Q: What does r2SCAN-D4//ωB97X-D3(BJ) give for the gas-phase electron-impact dissociative ionization MoBr2(CO)2 + e⁻ → CO⁺ + MoBr2(CO) + 2e⁻ (remark: not checked against measurements)?
A: The E_th (thermochemical, 0 K) is 15.98 eV.

Q: What does ωB97M-V//ωB97X-D3(BJ) give for the dissociation of gas-phase WHF4⁺ into WHF3⁺ and F (remark: not checked against measurements)?
A: The energy change on dissociation at 0 K is 4.50 eV.

Q: What does PBEsol + Boltzmann transport with a constant relaxation time give for HfIrGe in Pnma (r2SCAN structure, axes b < a < c) (remark: the same calculation in r2SCAN missed its lab check on Hall coefficients for a constant mean free path; the mean Hall coefficient's sign depends on the scattering that is assumed)?
A: The weak-field ordinary Hall coefficient at 295 K with the magnetic field along the a axis is 0.093 ×10⁻¹⁰ m³/C, the 295 K ordinary Hall coeff. (low field, B along b, − for electrons, + for holes) is 1.48 ×10⁻¹⁰ m³/C, the low-field ordinary R_H (295 K, H ∥ c) is 0.442 ×10⁻¹⁰ m³/C and the orientationally averaged weak-field ordinary Hall coefficient at 295 K is 0.673 ×10⁻¹⁰ m³/C.

Q: What does PBEsol + Boltzmann transport with a constant mean free path give for orthorhombic BaPd4B in Pnma (r²SCAN geometry, b < a < c setting) (remark: not checked against measurements)?
A: The transverse ordinary magnetoresistance Δρ/ρ_0 (three-axis mean, B × mean free path = 100 T·nm) is 4.3 %, the transverse ordinary magnetoresistance Δρ/ρ_0 (three-axis mean, B × mean free path = 1000 T·nm) is 100 %, the orbital Δρ_∥/ρ_0 averaged over three axes at Bℓ = 100 T·nm is 2.4 % and the orbital Δρ_∥/ρ_0 averaged over three axes at Bℓ = 1000 T·nm is 37 %.

Task: estimate the GGA-PBEsol result for P at the coincidence interface of Ir(111) with N-terminated TiN(111) (one solute atom per 1.02 nm², matched at 16:13 surface cells, rotated by 13.9°, TiN strained by 0.8% and 0.8%) (remark: not checked against measurements; an idealized interface, with no sites tried inside the TiN).
Answer: segregation energy at the most stable site, relative to a substitutional site in bulk Ir (negative = favorable segregation) -2.45 eV

Task: estimate the r2SCAN+rVV10 result for an aminated monoclinic HfO2(001) slab (bridging NH2: 3.8 nm⁻², bridging OH: 3.8 nm⁻²) with 0.9 HF nm⁻² adsorbed (1.05 nm^2 surface supercell) (remark: a rebuilt layer, which a real surface needn't reach; from a provisional projection; the starting surface has a lower form).
Answer: mean ICOHP of the intact back bonds to N, O before the modification (surface Hf bonded to 1 F of the added atoms) -4.70 eV and mean ICOHP of the intact back bonds to N, O after the modification (surface Hf bonded to 1 F of the added atoms) -4.48 eV

Task: estimate the LC-ωPBE-D3(BJ)/SMD//B3LYP-D4 result for the aqueous cleavage of the Si-Si bond of SiH2(OH)-SiH2CH3 (a cluster model of carbon-doped silicon) by HF2⁻ (3 added explicit waters, c(etchant) = 1 mol/L, along the associative path) (remark: this method missed its lab check; the change with temperature is unreliable).
Answer: log10 k (Eyring, per bond, k in s⁻¹, 80 °C, 1 M etchant) -5.0

Task: estimate the transition-state theory on ωB97M-V//r2SCAN+rVV10 result for the reaction [C2F3O2]* + Ru(tmm)(CO)3 → [C2F3O2]Ru(tmm)(CO)2* + CO (Ru(tmm)(CO)3 = tricarbonyl(trimethylenemethane)ruthenium) at a full inhibitor layer of CF3COOH (bound by CF3COOH + NH2* → C2O2F3* + NH3; 3.4 per nm²), less one molecule per cell, on amorphous Si3N4 with 4.3 NH2 and 4.3 NH per 100 Å² of surface (10 Pa gas pressure, 1.16 nm² cell) (remark: not checked against measurements; an unconfirmed saddle; its edge-sharing tetrahedra may be unusually reactive; one patch of a glass that a learned potential made; the slab has a lower form; with estimated vibrations).
Answer: log10 of the forward rate constant from the adsorbed state (s⁻¹) at 250 °C -3.0

Task: estimate the CCSD(T)//ωB97X-D3(BJ) result for SiHCl3 + SiH2 → SiH3SiCl3 (insertion, gas phase).
Answer: heat of reaction ΔH at 298 K -224.6 kJ mol⁻¹

Q: What does scalar-relativistic LDA give for the isolated neutral P–Zr diatomic system (lowest-energy electronic solution found, vs. two non-interacting atoms) (remark: not checked against measurements)?
A: The interaction energy at a separation of 0.5 Å is 1156.3 eV, the interaction energy at a separation of 0.6 Å is 652.3 eV, the interaction energy at a separation of 0.7 Å is 401.7 eV, the interaction energy at a separation of 0.8 Å is 261.3 eV, the interaction energy at a separation of 0.9 Å is 170.6 eV and the interaction energy at a separation of 1 Å is 110.0 eV.

Task: estimate the optB88-vdW//rev-vdW-DF2 result for the surface reaction CH3CHCH2_ads → CH2CHCH2_ads + H_ads on single-crystal Mo(110) (remark: the same calculation in rev-vdW-DF2 missed its lab check).
Answer: E_TS − E_IS, with the adsorbed reactant as initial state 0.38 eV and E_TS relative to the gas-phase reactant -1.25 eV

Q: What does r2SCAN+rVV10 give for the etch step (*O)3Si(OH) + HF(g) + HF(g) → (*O)2SiF(OH) + *OH + HF(g) (HF breaking the Si-O back bond, with a second HF as the proton's relay) on a-SiO2, surface OH number density = 4.1 per nm² (at one SiO₄ unit with initial-state Si–O distances of 1.59, 1.61, 1.64 and 1.65 Å, lateral cell area 1.45 nm²) (remark: this method missed its lab check on barriers; one patch of a glass that a learned potential made; one site of one small amorphous model; the saddle covers only part of the step; the surface is metastable, as it has a lower form)?
A: The E(TS) − E(adsorbed state) is 1.11 eV, the saddle-point energy relative to the separated reactants is -0.22 eV and the reverse activation barrier relative to the adsorbed products is 0.34 eV.

Q: What does r²SCAN give for an O atom (bonded to 1 In, 1 Ga and 1 Zn; 3.24 Å from the defect) at an O vacancy (charge 0; the missing O was bonded to 2 In and 1 Ga; nearest metals Ga at 1.4 Å, In at 1.7 Å, In at 2.3 Å, Ga at 3.3 Å and Zn at 3.8 Å) in InGaZnO4 in a low-density amorphous state at 4.75 g/cm³ (remark: such values missed their lab check; a learned potential made the glass)?
A: The NQCC C_Q for ¹⁷O is 4.55 MHz and the electric field gradient asymmetry parameter is 0.88.

Q: What does LC-ωPBE-D3(BJ)/SMD//B3LYP-D4 give for the aqueous cleavage of the Si-C bond of SiF3-CH3 (a cluster model of a low-k organosilicate) by HF2⁻ (3 further explicit waters, etchant at 1 mol/L, associative path) (remark: this method missed its lab check)?
A: The ΔG of the product complex vs. separated reactants (25 °C) is -87.4 kJ mol⁻¹.

Task: estimate the optB88-vdW//rev-vdW-DF2 result for the reaction MoO2Cl2* → MoO2Cl* + Cl* on Si-terminated hexagonal MoSi2(10-11) (remark: the same calculation in rev-vdW-DF2 missed its lab check).
Answer: E_TS − E_IS, with the adsorbed reactant as initial state 0.17 eV and E_TS relative to the gas-phase reactant -3.15 eV

Q: What does optB88-vdW//rev-vdW-DF2 give for CHC(CH)NCH(ads) → CHCCH(ads) + HCN(ads) on CoSi2(111) with Si termination (remark: the same calculation in rev-vdW-DF2 missed its lab check)?
A: The E_TS − E_IS, with the adsorbed reactant as initial state is 0.95 eV.

Task: estimate the scalar-relativistic r2SCAN result for the isolated neutral Co–W diatomic system (lowest-energy electronic solution found, vs. two non-interacting atoms) (remark: not checked against measurements; r2SCAN's free Co atom has a configuration that isn't the lowest in CCSD(T); lacks spin-orbit coupling, which matters here).
Answer: interaction energy at a separation of 1 Å 128.5 eV, interaction energy at a separation of 1.1 Å 74.87 eV, interaction energy at a separation of 1.2 Å 42.79 eV, interaction energy at a separation of 1.3 Å 23.63 eV, interaction energy at a separation of 1.4 Å 12.35 eV and interaction energy at a separation of 1.5 Å 5.826 eV

Task: estimate the HSE06 on r2SCAN geometries result for an O atom (bonded to 1 Ga and 3 Zn at 1.95 to 2.15 Å) in amorphous Ga-Zn oxide (Ga:Zn = 1:1) (defect-free, quenched sample 1) (remark: such values missed their lab check; a learned potential made the glass).
Answer: NQCC C_Q for ¹⁷O -2.03 MHz

Task: estimate the r2SCAN+rVV10 result for regular Al-O bond near the a-Al2O3/a-InGaZnO4 interface (0.8 Å into the amorphous Al2O3 from interface 2, total charge 0, reaction: Al-O + H2 → Al-H + H-O) (remark: one path at one site in one model; not checked against measurements).
Answer: energy of the reaction-path starting point relative to the neutral site and H2 at infinite separation 0.57 eV and energy of the final state with respect to the neutral site plus free H2 1.13 eV

Q: What does r²SCAN give for an O atom (bonded to 2 Ti at 1.90 to 2.03 Å and 1 Zr at 2.11 Å; 1.8 Å into the amorphous ZrO2 from the electrode's outer plane) in a stack of amorphous ZrO2 between TiN(001) electrodes with 5.2 more O per nm² (remark: one small model of the interface)?
A: The q_Bader(O) in the ground state is -1.17 e and the screening charge (electrons gained) on the core-hole atom in bands within roughly 1 eV of E_F is -0.01.

Task: estimate the rev-vdW-DF2 result for substitutional Sb at the Ti site 1.3 Å below the Al-terminated γ-TiAl(110) surface (Miller indices refer to the four-atom cell).
Answer: height of the antimony atom over the uppermost atoms of the pristine surface -0.81 angstrom, displacement Δr of Sb from its nominal lattice site 0.50 angstrom, distance from the antimony atom to its nearest titanium neighbor 2.77 angstrom, distance from the antimony atom to its nearest aluminum neighbor 2.84 angstrom, Bader effective charge of Sb -1.26 e and max. host atom displacement 0.31 angstrom

Q: What does HSE06//r2SCAN+rVV10 give for the reaction F(g) → F(surface) on initially unpassivated InP(110) with fluorine adsorbed to an areal density of 2.7 atoms/nm² (1.47 nm^2 surface supercell) (remark: r2SCAN+rVV10 missed its lab check on metals; a rebuilt layer, which a real surface needn't reach)?
A: The average ΔE of reaction over the coverage range from zero to the present coverage is -4.09 eV.

Task: estimate the r²SCAN result for an SnS-type monolayer of GeSe (at +4% strain along the zigzag axis with the other axis held, in a form with the cell's two metals shifted opposite ways, on the polar form's lattice) (remark: not checked against measurements).
Answer: E_tot w.r.t. the polar form 205.79 meV per 4-atom cell

Q: What does ωB97X-D3(BJ) give for the gas-phase ligand exchange Rh(CH2CHCH2)(CO)2 + BH3 → RhH(CO)2 + BH2CH2CHCH2?
A: The r_Rh–H (new bond in product 1) is 1.52 angstrom, the first-product Mayer bond order for the newly created Rh–H bond is 0.92, the Hirshfeld atomic charge of rhodium in product 1 is 0.08 e, the length of the newly formed B–C bond in the second product is 1.57 angstrom, the B–C Mayer bond order in the second product (new bond) is 1.07 and the B Hirshfeld charge (product 2) is 0.10 e.